Calculated properties

1. α-quartz SiO2(0001) with 9.7 F per nm², etch step (*O)SiF3 + Cl(g) → *O• + SiClF3(g) (Cl• breaking the last Si-O back bond, from the Si side; once the site has reacted with 1 HF), 1.44 nm² cell: HSE06-D3(BJ)//r2SCAN+rVV10 with a CCSD(T) cluster correction (remark: this method missed its lab check on barriers; semilocal DFT tends to lower or remove radicals' barriers; without the halogen atom's spin-orbit coupling) transition-state energy vs. reactants at infinite separation 1.92 eV
2. diamond cubic Si, complex of a substitutional In dopant and interstitial Ni (In_Si–Ni_i), spin-polarized, total moment 1 μB at charge state 0 and 0 μB at charge state -1, not the lowest-energy structure but a metastable one at charge state -1: r²SCAN (remark: such values missed their lab check) energy released on relaxing charge state 0 from the equilibrium geometry of charge state -1 to its own 0.08 eV, Huang–Rhys factor in charge state 0, starting from the geometry of charge state -1 6.3, effective phonon energy ħΩ in charge state 0, along the 0/-1 configuration coordinate 13 meV, energy released on relaxing charge state -1 from the equilibrium geometry of charge state 0 to its own 0.07 eV, Huang–Rhys factor in charge state -1, starting from the geometry of charge state 0 6.2, effective phonon energy ħΩ in charge state -1, along the 0/-1 configuration coordinate 12 meV
3. In_i point defect near the interface of a-Al2O3 on a-InGaZn4O7, 1.6 Å into amorphous InGaZn4O7 from interface 2, bonded to 5 O at charge +3 and to 4 O + 1 Zn at charge +1: HSE06 (remark: one site in one model; the defect moves or rebonds away from this site) total spin moment in charge state +2 1 Bohr magnetons, d_min of the In atom (bond to O, q = +2) 2.084 Å, IAO partial charge on In (charge state +2) 0.88 e, largest Hirshfeld atomic magnetic moment, on In, in charge state +2 0.27 Bohr magnetons
4. metathesis reaction MoOF4 + BCl3 → MoOClF3 + BCl2F in the gas phase: CCSD(T)//ωB97X-D3(BJ) (remark: not checked against measurements) 298 K reaction enthalpy -44.9 kJ mol⁻¹
5. an extra Ge atom in amorphous Ru72B28, relaxed from the largest voids, mean over sites: RPBE on r2SCAN geometries (remark: not checked against measurements; a learned potential made the glass; some hops end in hardly any well) dissolution energy at the saddle point of the lowest-barrier hop, relative to bulk Ge 2.01 eV
6. bixbyite In2O3 (space group Ia-3, no. 206), complex of Ga substituting for In and N substituting for O (Ga_In–N_O), charge 0, spin 1/2, on the In site with 6 O at a mean 2.19 Å, about C1 symmetry, nucleus: O with 3 In at 2.10 to 2.20 Å and 1 Ga at 2.25 Å, 2.69 Å from the atom with the most spin: r2SCAN on HSE06 geometries ¹⁷O quadrupolar coupling constant CQ -2.38 MHz, integrated spin magnetization in the atom's Voronoi volume 0.076 electrons
7. reactant complex of the gas-phase silylation Ir(acac)(CO)2 + Si2Cl6 → Ir(SiCl3)(CO)2 + SiCl3OC(CH3)(CHC(CH3)(O)), singlet; acac: acetylacetonate: ωB97X-D3(BJ) r_Si–O (bond formed during the reaction) 4.03 Å, Mayer bond order (MBO) of the Si–O bond created during the reaction 0.00
8. amorphous In-Zn oxide (In:Zn = 1:3), O atom (bonded to 3 In and 1 Zn; 2.75 Å from the defect) at an O vacancy holding one H (charge +1; as H on metal; the missing O was bonded to 1 In and 3 Zn; nearest metals Zn at 1.8 Å, Zn at 2.0 Å, In at 2.4 Å, Zn at 2.5 Å and Zn at 3.0 Å): HSE06 on r2SCAN geometries (remark: such values missed their lab check; a learned potential made the glass) nuclear quadrupole coupling constant C_Q of ¹⁷O -2.74 MHz
9. 2×1-reconstructed Ge(001), otherwise H-terminated, reaction Br* + H* → HBr(g) (recombinative desorption) at facing atoms of two dimer rows (Ge-Br and Sn-H), in-plane supercell area 2.56 nm²: rev-vdW-DF2//r2SCAN+rVV10 (remark: not checked against measurements; a state with two lone dangling bonds may have a lower, spin-polarized form) overall reaction energy, products separated 2.05 eV
10. gas-phase abstraction Rh(EtCp)(chd) + H → Rh(cyclo[CH2CHCHCHCHCH])(EtCp) + H2, chd: 1,3-cyclohexadiene: ωB97X-D3(BJ) Hirshfeld atomic charge of rhodium in product 1 0.30 e, H–H bond distance (new bond, second product) 0.76 Å, MBO(H–H) for the new bond in product 2 1.00
11. zinc-blende AlAs, complex of O substituting for As and Si substituting for Al (O_As–Si_Al), C3v-symmetric defect, net charge 0: HSE06 at r2SCAN's lattice mean bond length d_O–Al from the defect O to its 3 nearest Al atoms (64-atom host supercell, 1×1×1 k-mesh) 1.895 Å, mean bond length d_Si–As from the defect Si to its 3 nearest As atoms (64-atom host supercell, 1×1×1 k-mesh) 2.441 Å
12. reaction Ti(N(CH3)2)2(NH3)(Cp)* → Ti(HN(CH3)2)(N(CH3)2)(NH2)(Cp)* on N/Ti-terminated TiN(100): harmonic transition-state theory on RPBE//rev-vdW-DF2 (remark: only an estimate, as no saddle converged; further bonds break past the saddle) log₁₀ of the forward rate constant kf (s⁻¹) at 200 °C -0.7, log₁₀ of the forward rate constant kf (s⁻¹) at 300 °C 1.6, log₁₀ of the forward rate constant kf (s⁻¹) at 400 °C 3.2, decadic logarithm of the backward rate coefficient in s⁻¹ at 300 °C 0.5
13. amorphous In-Ga-Zn oxide (In:Ga:Zn = 3:1:1), In atom (bonded to 4 O; to 5 O without the defect; 2.46 Å from the defect) at an O vacancy holding two H (charge +2; as one H on metal and a hydroxyl; the missing O was bonded to 4 In; nearest metals In at 2.1 Å, In at 2.5 Å, In at 2.6 Å, In at 3.1 Å and In at 3.7 Å): r²SCAN (remark: not checked against measurements; a learned potential made the glass; without the cell's charged background, about 0.2 eV higher per unit of positive charge; with the core hole its sign may differ) In 1s binding energy shift in the initial-state approximation, relative to the In mean in the pristine film 0.48 eV, In 1s BE shift (initial state only, same atom, defective minus pristine) 0.15 eV
14. atomic Sb on a single PtSe2 sheet (1T polytype, isolated adatom): PBEsol (remark: the same calculation in r2SCAN+rVV10 missed its lab check on barriers) adatom migration barrier for hopping in the most favourable direction 0.640 eV
15. Co GB diffusion in fcc Cu (along the Σ3(111)[1-10] STGB): RPBE (remark: the same calculation in r2SCAN missed its lab check) Q along [1-10] (formation + migration) 1.85 eV, Q along [11-2] (formation + migration) 1.85 eV, activation energy in the easiest direction minus the bulk value 0.01 eV, ΔQ + E_seg for the direction of lowest activation energy, with ΔQ = Qgb − Q_bulk 0.01 eV
16. Sc in the Mo Σ17 (530)[001] symmetric tilt GB (bcc), areal solute density 1/0.87 nm⁻²: r²SCAN (remark: this method missed its lab check) solute segregation energy to the lowest-energy site from a substitutional site in bulk Mo (negative if bound) -0.48 eV